Within GGA-PBEsol, the neutral V_Pb defect (next to 1 S and 5 Se) in ordered PbS0.2Se0.6Te0.2 (I4mm, No. 107) (30-atom simulation cell, with respect to the elemental phases) is found to have a formation energy of 2.3 eV. The neutral V_F defect in RhF3 (rhodium fluoride) (Fd-3m, No. 227) (F-rich case, periodic cell with 32 atoms) was studied in BEEF-vdW (remark: doubtful: it includes the strain energy of another functional's geometry), where its formation energy equals 3.7 eV.